With r²SCAN, we obtain for NiSi (Pmmn) an electronic density of states near the Fermi level (within about 0.2 eV) of 0.255 states/eV per atom and a mean magnitude of the group velocity on the Fermi surface of 6.160 10⁵ m/s.

Calculations on h-BN (P63/mmc) (+2.25% shear strain between [11-20] and [1-100]) with optB88-vdW (remark: doubtful) yield a directionally averaged hole effective mass (harmonic mean) of 1.000 m_0.